First-principles data

Q: What does r2SCAN+D3(BJ) give for a sheet of Hf2Ti2Se7Te (Pm) (2 layers)?
A: The density of states within about 0.2 eV of the Fermi level is 0.188 states/eV per atom.

Task: estimate the HSE06 result for Mg15CuSi8 (Cm).
Answer: density of states within about 0.4 eV of the Fermi level 0.188 states/eV per atom

Task: estimate the PBEsol result for sodium substituting for iron in full-Heusler FeCo2Ga (1-in-8 replacement) (remark: doubtful: the average over energy may be far from the value at the Fermi level itself, and can even change the other way).
Answer: density of states within about 0.4 eV of the Fermi level 0.525 states/eV per atom and spin polarisation near the Fermi level 0.48 %

Task: estimate the r²SCAN result for neutral interstitial carbon in yttrium nickel aluminum boride (YNi3AlB) (P6/mmm, #191) (36-atom supercell, referenced to the pure elements).
Answer: defect formation energy 1.95 eV